Simulation summary

## amorphous Al2O3 with 7.2 OH/nm², dicarbonyl(cyclopentadienyl)cobalt adsorbed, 1.11 nm² surface unit cell
r2SCAN+rVV10 results
remark: not checked against measurements; includes a surface proton's move; one patch of a glass that a learned potential made; the slab has a lower form
molecular E_ads, negative for exothermic adsorption: -0.93 eV

## amorphous HfO2 with 6.7 OH/nm², tetrakis(dimethylamido)hafnium adsorbed on a full inhibitor layer of pyrrole (bound by pyrrole + OH* → C4H4N* + H2O; 3.3 per nm²), 1.19 nm² surface unit cell
ωB97M-V//r2SCAN+rVV10 results
remark: not checked against measurements; one patch of a glass that a learned potential made
molecular E_ads, negative for exothermic adsorption: -1.13 eV

## pristine Mo(110), MoO2Br2 adsorbed on a full inhibitor layer of aniline (bound by aniline → C6H6N* + ½ H2; 2.6 per nm²), 1.54 nm² surface unit cell
r2SCAN+rVV10 results
remark: not checked against measurements; the adsorbed precursor has a lower state, perhaps behind a barrier; the inhibitors move aside, over an unknown barrier
molecular E_ads, negative for exothermic adsorption: -1.41 eV

## hydroxylated monoclinic ZrO2(-111) with 4.5 bridging OH nm⁻², tetrakis(dimethylamido)hafnium adsorbed on a full inhibitor layer of ethanol (bound by EtOH + OH* → C2H5O* + H2O; 4.5 per nm²), 1.33 nm² surface unit cell
HSE06-D3(BJ)//r2SCAN+rVV10 results
remark: not checked against measurements
molecular E_ads, negative for exothermic adsorption: -0.73 eV

## pristine Ru(0001), (cyclopentadienyl)tris(dimethylamido)hafnium adsorbed on a full inhibitor layer of trimethoxy(propyl)silane (bound by Si(nPr)(OMe)3 → SiC6H15O3* + ½ H2; 1.9 per nm²), 1.57 nm² surface unit cell
r2SCAN+rVV10 results
remark: not checked against measurements
molecular E_ads, negative for exothermic adsorption: -0.79 eV

## amorphous SiO2 with 4.1 OH/nm², Mo(CO)6 adsorbed on a full inhibitor layer of butylphosphonic acid (bound by BuPO3H2 + OH* → PC4H10O3* + H2O; 3.4 per nm²), 1.45 nm² surface unit cell
rev-vdW-DF2//r2SCAN+rVV10 results
remark: not checked against measurements; one patch of a glass that a learned potential made; the slab has a lower form
molecular E_ads, negative for exothermic adsorption: -0.65 eV

## bare TiN(100) surface, tricarbonyl(trimethylenemethane)ruthenium adsorbed on a full inhibitor layer of acetic acid (bound by AcOH → C2H3O2* + ½ H2; 5.6 per nm²), 1.78 nm² surface unit cell
rev-vdW-DF2//r2SCAN+rVV10 results
remark: not checked against measurements
molecular E_ads, negative for exothermic adsorption: -0.39 eV

## pristine W(110), tetrakis(ethylmethylamido)hafnium adsorbed on a full inhibitor layer of pyridine (bound by pyridine → C5H4N* + ½ H2; 4.7 per nm²), less one molecule per cell,, 1.48 nm² surface unit cell
optB88-vdW//r2SCAN+rVV10 results
remark: not checked against measurements
molecular E_ads, negative for exothermic adsorption: -1.15 eV

## non-crystalline Si3N4 with 4.3 surface NH2 and 4.3 surface NH per square nanometer, Co(CO)3(NO) adsorbed, 1.16 nm² surface unit cell
optB88-vdW//r2SCAN+rVV10 results
remark: not checked against measurements; one patch of a glass that a learned potential made; the reference surface relaxed to a lower form; the slab has a lower form
molecular E_ads, negative for exothermic adsorption: -0.61 eV

## amorphous Ta2O5 with 4.7 OH per nm², pyridine adsorbed, 1.27 nm² cell
r2SCAN+rVV10 results
remark: not checked against measurements; one patch of a glass that a learned potential made; the slab has a lower form
molecular E_ads, negative for exothermic adsorption: -1.45 eV

## amorphous MoO3 with 4.1 OH per nm² (a model of molybdenum's native oxide), MoO2Cl2 adsorbed on a full inhibitor layer of acetylacetone (enol) (bound by Hacac + OH* → C5H7O2* + H2O; 4.1 per nm²), less one molecule per cell,, 1.46 nm² cell
r2SCAN+rVV10 results
remark: not checked against measurements; it binds more strongly between the inhibitors; one patch of a glass that a learned potential made; the inhibitor has turned some surface atoms into loose molecules, and may etch
molecular E_ads, negative for exothermic adsorption: -0.60 eV

## bare TiSi2 (C54) (001), MoO2Br2 adsorbed, 1.57 nm² surface unit cell
optB88-vdW//r2SCAN+rVV10 results
remark: not checked against measurements; includes a rearrangement of the surface; the slab has a lower form
molecular E_ads, negative for exothermic adsorption: -5.49 eV

## amorphous WO3 with 4.1 OH per nm² (a model of tungsten's native oxide), carrying the product of O-H* + Ru(EtCp)2 → O-Ru(EtCp)* + EtCpH, H2 adsorbed, 1.46 nm² surface unit cell
optB88-vdW//r2SCAN+rVV10 results
remark: not checked against measurements; one patch of a glass that a learned potential made
molecular E_ads, negative for exothermic adsorption: -0.34 eV

## bare Pt(111), MoCl5 adsorbed on a full inhibitor layer of aniline (bound by aniline → aniline*; 1.8 per nm²), 1.67 nm² cell
rev-vdW-DF2//r2SCAN+rVV10 results
remark: not checked against measurements
molecular E_ads, negative for exothermic adsorption: -2.00 eV